First-principles data

Zn3PbTeSe2S (Pm) | LDA | energy of mixing from PbZn3TeSe3 and PbZn3TeS3 in the Pm structure: -8.792 meV/atom | hole mass (harmonic mean over directions): 0.673 m_e
Zn3PbTeSeS2 (Pm) | LDA | energy of mixing from PbZn3TeSe3 and PbZn3TeS3 in the Pm structure: 13.92 meV/atom